DFT results

[r²SCAN] CdMg3O4 (space group P3m1) (remark: doubtful: it includes the strain energy of another functional's geometry): enthalpy of mixing ΔH_mix from the P63mc end members CdO and MgO = 37.65 meV/atom
[GGA-PBEsol] CdMgO2 (space group P3m1) (remark: doubtful: the cell and its end members may not have kept one structure): enthalpy of mixing ΔH_mix from the P63mc end members CdO and MgO = 41.78 meV/atom